the reaction CH3NCH2* + O* → CH3NCH* + OH* on W(110)
functional: r²SCAN+rVV10//rev-vdW-DF2
remark: the same calculation in rev-vdW-DF2 missed its lab check
activation barrier with respect to the separately adsorbed reactants: 1.63 eV

gas-phase reaction Al(CH3CH(CH2)CH3)3 → Al(CH3CH(CH2)CH3)2(CH3CHCH2) + CH3
functional: rev-vdW-DF2//PBE0-D3(BJ)
remark: not checked against measurements
ΔHr(T = 298 K): 302.5 kJ/mol

non-crystalline Al2O3 carrying 7.2 fluorine atoms per nm² of surface, surface O atom (bonded to 2 Al, and to O of the adsorbate; 2.0 Å below the adsorbate-free surface's top heavy atom) beside adsorbed atomic O, coverage 0.90 per nm²
functional: r²SCAN ΔSCF on r²SCAN+rVV10 geometries
remark: its lab check passed, but had no case like this; one small patch, and a learned potential made the glass; the surface is metastable, as it has a lower form; a bond of the surface opens
O 1s core-electron binding energy (CEBE) from the adsorbate-free substrate's vacuum level on a scale anchored to one measured line: 539.63 eV
binding energy offset of the oxygen 1s photoemission peak from the substrate's own peak: 1.91 eV
initial-state O 1s chemical shift referenced to the substrate signal: 1.78 eV
final-state contribution to the O 1s core-level shift relative to the substrate peak: 0.13 eV

WCl3(a) → WCl2(a) + Cl(a) on the Si-terminated (112) face of the tetragonal polymorph of WSi2
functional: RPBE//rev-vdW-DF2
remark: the top lies below the separated reactants or products
activation energy from the adsorbed reactant: -0.03 eV

an antiparallel bilayer of ZrSe2 in AbC CbA stacking, at +4% biaxial strain, sites lettered from the bottom, anions in capitals
functional: r²SCAN+rVV10
remark: not checked against measurements
total energy relative to the AbC AcB stacking: 71.07 meV per unit cell
interlayer distance between facing atomic planes: 3.727 angstrom

a free-standing (001) film of 2 cation layers cut from polar orthorhombic (Pca21) Hf0.5Zr0.5O2, polar axis c, Hf and Zr in alternate planes, with 1 × (OH⁻ added on the positive face and H⁺ added on the negative face) per 26 Å² cell
functional: r²SCAN+rVV10
remark: not checked against measurements; it may have no barrier to the lower form; only metastable
longitudinal surface stress along the 5.04 Å edge of the surface cell (negative if compressive): 1.18 N/m
surface stress τ transverse to the 5.04 Å unit-cell edge (τ > 0 tensile): -0.71 N/m
surface shear stress magnitude along the 5.04 Å cell vector: 2.50 N/m

wurtzite-structure GaN with 12.5% of its cation sites occupied by B, stress-free, one quasi-random Ga42B6N48 cell, lowest unconstrained path found for polarization reversal in 48 formula units
functional: HSE06 on r²SCAN+rVV10 geometries
remark: not checked against measurements
transition-state energy for polarization switching, relative to the initial polar state: 102.0 meV per formula unit

oxidation of the Si-Si bond in the silicon cluster model SiH2F-SiH3 by H2O2 in aqueous solution, 3 further explicit waters, etchant at 1 mol/L, multistep oxidation
functional: ωB97M-V/SMD//B3LYP-D4
remark: this method missed its lab check
E_elec(RC) rel. to isolated reactants: -27.6 kJ/mol
Eel(TS1) − Eel(separated reactants) for Si–O bond formation with 2 H transfers: 1.9 kJ/mol
relative electronic energy of the adduct intermediate (separated reactants set to zero): -7.2 kJ/mol
electronic energy of the second transition state relative to the separated reactants (2 Si-O bonds form, Si-Si breaks, O-O breaks and 2 H transfers): 44.2 kJ/mol
electronic energy of the product complex relative to the isolated reactants: -568.0 kJ/mol

Ru (P6_3/mmc), randomly placed Al atoms on Ru sites, 6.2 per 100 lattice sites
functional: LDA on PBEsol geometries
density of states at the Fermi level: 0.81 states/(eV atom)

electron-induced heterolytic cleavage FeCl(CO) → Fe(CO)⁺ + Cl⁻ in the gas phase
functional: CCSD(T)//ωB97X-D3(BJ)
remark: not checked against measurements
thermodynamic threshold energy at 0 K: 8.10 eV

H-covered Si(100)-(2×1) at 1 ML (one H per dimer atom), reaction Si-H* + SiMe3(NMe2) → Si-SiMe3* + HNMe2 (ligand exchange on a hydrogen-ended surface), 1.18 nm² cell
functional: rev-vdW-DF2//r²SCAN+rVV10
remark: not checked against measurements
ΔE_ads before reaction (negative if bound): -0.45 eV
energy of the separated products relative to the separated reactants: 0.04 eV
reaction energy excluding product desorption (separated reactants to adsorbed products): -0.25 eV
energy needed to release the adsorbed product into the gas phase: 0.29 eV

amorphous InZnO_x (In/Zn = 1/2), Zn atom (bonded to 4 O; 3.44 Å from the defect) at an O vacancy holding two H (charge +2; as one H on metal and a hydroxyl; the missing O was bonded to 2 In and 2 Zn; nearest metals Zn at 1.9 Å, In at 2.0 Å, In at 2.3 Å, Zn at 3.0 Å and Zn at 3.5 Å)
functional: HSE06 on r²SCAN geometries
remark: such values missed their lab check; a learned potential made the glass; the sign means little, as η is near 1
nuclear quadrupole coupling constant C_Q of ⁶⁷Zn: -7.5 MHz

a-InGaZnO4 model prepared by cooling at 3 K/ps, Zn atom (bonded to 4 O at 1.86 to 2.05 Å), defect-free, quenched sample 7
functional: DFT (r2SCAN)
remark: such values missed their lab check; a learned potential made the glass
nuclear quadrupole coupling constant C_Q of ⁶⁷Zn: -21.6 MHz
asymmetry parameter η of the electric field gradient tensor: 0.51

gas-phase reaction Mo(CO)5(PMe3) → Mo(CO)4(PMe3) + CO
functional: ωB97M(2)//PBE0-D3(BJ)
remark: this method missed its lab check
bond dissociation enthalpy (BDE) at 298 K: 171.3 kJ/mol

YRh3Si2 (P6/mmm), r2SCAN structure
functional: LAK
Fermi velocity averaged over the Fermi surface: 8.65 ×10⁵ m/s

wurtzite Al0.75Sc0.25N with Si on 8.33% of the cation sites and C on 8.33% of the anion sites, stress-free, one quasi-random Al32Sc12Si4C4N44 cell, single domain
functional: DFT-LDA
remark: not checked against measurements
elastic stiffness coefficient c11 (Voigt notation): 330 GPa
elastic stiffness coefficient c12 (Voigt notation): 160 GPa
elastic stiffness coefficient c13 (Voigt notation): 134 GPa
elastic stiffness coefficient c33 (Voigt notation): 226 GPa
elastic stiffness coefficient c44 (Voigt notation): 107 GPa

α-quartz SiO2 (P3221), interstitial O next to interstitial O, charge +1, spin 1/2, about C2 symmetry, nucleus: Si with 4 O at 1.59 to 1.64 Å, 2.82 Å from the atom with the most spin, mean of 2 alike
functional: r²SCAN on HSE06 geometries
remark: the isotropic part lacks core polarization
²⁹Si a_iso: -1.66 MHz
anisotropic ²⁹Si hyperfine constant b (A∥ = a + 2b): -0.62 MHz

Y/Mo co-substituted Pca2₁ ZrO2 (Y on 12.5% of cation sites, Mo on 6.25% of cation sites), stress-free, one quasi-random Zr26Y4Mo2O64 cell, uniform polarization reversal with oxygen crossing the cation planes, through Pbcm
functional: DFT (PBEsol)
remark: not checked against measurements
transition-state energy for polarization switching, relative to the initial polar state: 153.0 meV per formula unit
energy of the switched state relative to the initial state, with the dopant sites unchanged: 3.0 meV per formula unit
c-axis spontaneous polarization, half the polarization change on switching: 70.8 μC/cm²

YAG (Y3Al5O12), C_i
functional: hybrid DFT (HSE06)
remark: a lower state may be missing; the host's gap may be too narrow; this method missed its lab check
acceptor level (−/0) above Ev: 4.28 eV
acceptor level (−/0) below Ec: 2.02 eV
double acceptor level (2−/−) above Ev: 4.78 eV
double acceptor level (2−/−) below Ec: 1.51 eV

Cu (Fm-3m), In on Cu's site at the intrinsic stacking fault on (111)
functional: DFT (r2SCAN)
remark: not checked against measurements
E_seg at the site nearest the fault plane, negative for binding: -0.068 eV

baddeleyite-type HfO2, Ta_i
functional: DD-RSH-CAM
remark: a lower state may be missing; this method missed its lab check
maximum stable charge state: 5 e
lowest thermodynamically stable charge state: -1 e

4H-SiC, Fe_C, 4H polytype, quasi-cubic (k) C site, charge +2, 2 unpaired electrons, Fe relaxed off the site, no free-carrier scattering, 1e20 defects/cm³, 300 K, relaxation-time approximation
functional: r²SCAN + T-matrix and Boltzmann transport
remark: this method missed its lab check on dopants that give free carriers; the defect's scattering is probably a little low; leaves out scattering by the defect's spin or reorientation; may not be converged in the phonon mesh
frequency up to which the spectral thermal conductivity integrates to 50% of κ_lat: 2.4 THz
MFP below which phonons contribute 50% of the lattice thermal conductivity: 2300 nm

clean p(2×2)-reconstructed Ge(100) surface with buckled dimers, etch step CH3Cl(g) → CH3 (on 1 Ge) + Cl (on 1 Ge) (CH3Cl breaking its C-Cl bond), 1.28 nm² cell
functional: RPBE//r²SCAN+rVV10
remark: not checked against measurements
ΔE‡ relative to the adsorbed state: 0.36 eV
saddle-point energy relative to the separated reactants: 0.48 eV
reverse barrier: 2.05 eV
highest overall barrier between any state and a later state on the energy profile: 0.48 eV

layered hexagonal (held flat) Al0.67Sc0.33N with In on 12.5% of the cation sites, stress-free, one quasi-random Al26Sc16In6N48 cell
functional: HSE06 on r²SCAN+rVV10 geometries
remark: not checked against measurements
E_VBM − E_VBM(wurtzite), aligned at the anions: 1.11 eV
lowest unoccupied level relative to that of the wurtzite phase, aligned at the anions: -0.03 eV

reaction TaH(Cp)* → Ta(Cp)* + H* on N-terminated ε-TaN(10-11)
functional: harmonic transition-state theory on RPBE//rev-vdW-DF2
log₁₀ of the forward rate constant kf (s⁻¹) at 200 °C: 7.9
log₁₀ of the forward rate constant kf (s⁻¹) at 300 °C: 8.9
log₁₀ of the forward rate constant kf (s⁻¹) at 400 °C: 9.6
log10 of the site-normalized backward rate constant in s⁻¹ at unit coverages, 300 °C: 9.4

Li-Ti co-doped wurtzite AlN with 4.17% Li and 8.33% Ti on the cation sites, stress-free, one quasi-random Al42Ti4Li2N48 cell
functional: DFT-LDA
remark: not checked against measurements
unit-cell edge length a: 3.112 angstrom
lattice constant c: 4.939 angstrom

pristine CaO(100) surface, reaction Ca* + B(CH3)3(g) → [1 B in Ca's place, with 1 CH3 adsorbed]* + Ca(CH3)2(g) at a top Ca atom (originally bonded to 5 O), 1.37 nm² cell
functional: HSE06-D3(BJ)//r²SCAN+rVV10
remark: not checked against measurements
conversion reaction energy: 4.67 eV

Pca2₁ HfO2 with 12.5% Ti on the cation sites, (001) film at +2% biaxial strain, one quasi-random Hf28Ti4O64 cell, single domain, axis 1 the long one and 3 along the polarization as counted from fluorite
functional: r²SCAN+rVV10
clamped-ion term e33^(0): 0.56 C/m²
e33 (internal-strain contribution): -3.70 C/m²
elastic constant C33 without internal-strain relaxation: 441 GPa

gas-phase ion-pair formation e⁻ + Co(MeCp)(CO) → Co(CO)⁺ + MeCp⁻ + e⁻
functional: B2GP-PLYP-D3(BJ)//ωB97X-D3(BJ)
remark: not checked against measurements; spin-contaminated
thermodynamic threshold energy at 0 K: 8.99 eV

rutile TiO2 (P4_2/mnm), nearest-neighbor V_O–Al_Ti pair, charge +2, spin 1/2, about C1 symmetry, nucleus: O with 3 Ti at 1.89 to 2.01 Å, 2.8 Å from the atom with the most spin, mean of 2 alike
functional: hybrid DFT (HSE06)
PAW-sphere p spin population of the atom: 0.016 electrons

amorphous InGaO_x (In/Ga = 1/2), O atom (bonded to 4 Ga at 1.88 to 2.07 Å), defect-free, quenched sample 2
functional: r²SCAN with semicore states
remark: such values missed their lab check; a learned potential made the glass
¹⁷O C_Q: 1.91 MHz

Mo(110) slab with a p(2×1) array of O adatoms in threefold-coordinated hollows (½ monolayer), O atom (bonded to C, and to 2 Mo of the surface; O-C 1.19 Å, O-surface Mo 2.40 to 2.56 Å) of intact adsorbed Mo(CO)6, coverage 0.89 per nm²
functional: r²SCAN+rVV10
remark: at best metastable, as a reacted form is lower
vertical offset Δz from the highest non-H atom of the pre-adsorption surface: 1.0 angstrom